DFT results

crystal	symmetry	system	theory	remark	CQ(¹⁷O) [MHz]	net spin within the atom's Voronoi cell [electrons]
o-HfO2	Pca21, #29	fluorine dopant on an oxygen site complexed with a silicon dopant on a hafnium site, charge 0, spin 1/2, on the O site with 3 Hf at a mean 2.10 Å, about C1 symmetry, nucleus: O with 3 Hf at 2.06 to 2.11 Å, 3.0 Å from the atom with the most spin	r2SCAN on HSE06 geometries	this charge is never the stable one; the electron may be partly the host's own	1.43	0.048